Simulation summary

PoTe2O6 (P21/c) was studied in r2SCAN+D4, where its V/N equals 14 Å³/atom.